Simulation summary

With DFT-PBEsol, we obtain for C substituting for N (next to 3 Ge) in Zr3Ge3N8 [R3] (1 in 16) a total spin magnetic moment of the cell of 1 μ_B and a maximum site-projected spin moment of 0.257 μ_B.